Q: What does r²SCAN give for the (10-1) surface of RbZnPO4 (P21)?
A: The surface energy is 0.49 J m-2.

Task: estimate the r²SCAN result for a (001) slab of ThCr2Si2-type Co2LaSi2.
Answer: surface energy 1.42 J m-2

Q: What does r²SCAN give for the (112) surface of Ba2Si5N8 (Pmn21) (remark: may be polar)?
A: The surface energy is 1.91 J m-2.

Task: estimate the r²SCAN result for a (0001) slab of AlGeSe (R-3m, No. 166).
Answer: surface energy 0.03 J m-2

Q: What does r²SCAN+D4 give for a (010) slab of ZrAsTe (Immm, No. 71)?
A: The surface energy is 0.51 J m-2.

Q: What does r²SCAN+rVV10 give for a (0001) slab of Pb2SeI2 (R-3m, No. 166)?
A: The surface energy is 0.10 J m-2.

Q: What does r²SCAN+rVV10 give for a (011) slab of NbLiCs2Te4 (Fddd, No. 70)?
A: The surface energy is 0.19 J m-2.

Task: estimate the r²SCAN result for a (101) slab of inverse spinel dizinc stannate (Imma, No. 74).
Answer: surface energy 1.18 J m-2

Task: estimate the r²SCAN result for the (001) surface of orthorhombic CrVO4 (Cmcm).
Answer: surface energy 1.10 J m-2

Task: estimate the r²SCAN result for a (10-11) slab of BaTa2O6 (barium metatantalate) (P-31m, No. 162).
Answer: surface energy 0.70 J m-2

Task: estimate the GGA-PBEsol result for the (150) surface of La2InN (Cmcm).
Answer: surface energy 0.77 J m-2

Q: What does r²SCAN give for a (10-14) slab of Ag2SrLi2Sb2 (R-3m, No. 166)?
A: The surface energy is 0.58 J m-2.

Q: What does r²SCAN give for a (122) slab of Al2Au3Cu4 (P-1, No. 2)?
A: The surface energy is 1.20 J m-2.

Task: estimate the r²SCAN result for a (121) slab of BiAu3Sr2 (Pmmn, No. 59).
Answer: surface energy 0.56 J m-2

Q: What does r²SCAN+rVV10 give for a (01-11) slab of SnInSb (P3m1, No. 156)?
A: The surface energy is 0.48 J m-2.

Q: What does r²SCAN+rVV10 give for the (211) surface of La3BiO (Pm-3m)?
A: The surface energy is 1.01 J m-2.

Q: What does r²SCAN give for a (123) slab of Cd5Ag6Sr3 (Immm, No. 71)?
A: The surface energy is 0.70 J m-2.

Task: estimate the r²SCAN result for a (10-11) slab of HfZnN2 (P3m1, No. 156).
Answer: surface energy 1.49 J m-2

Q: What does r²SCAN give for a (211) slab of CsCl-type AgLi?
A: The surface energy is 0.78 J m-2.

Q: What does r²SCAN give for a (102) slab of La3CS2 (Fddd, No. 70)?
A: The surface energy is 0.79 J m-2.

Q: What does r²SCAN+rVV10 give for the (210) surface of Zn2Sn2As3P (C2)?
A: The surface energy is 0.88 J m-2.

Q: What does r²SCAN+rVV10 give for a (10-1) slab of Ag2Ba2Te3 (C2/m, No. 12)?
A: The surface energy is 0.38 J m-2.

Q: What does r²SCAN give for a (211) slab of C15 Mg2La?
A: The surface energy is 0.90 J m-2.

Q: What does GGA-PBEsol give for the (312) surface of La4SnBi2 (I-42d)?
A: The surface energy is 0.90 J m-2.